Simulation summary

LDA on r2SCAN+rVV10 geometries run on free-standing (111) slab of polar orthorhombic (Pca21) HfO2 with 6 cation layers, polar c direction, each 90 Å² 1×2 cell carrying 2 OH⁻ on its positive polar surface and as many H⁺ on its negative one, with 1 Si in place of Hf in the outermost cation plane on the negative side (remark: not checked against measurements) finished: E_sol (α-cristobalite in, m-HfO2 out) = 0.785 eV per Si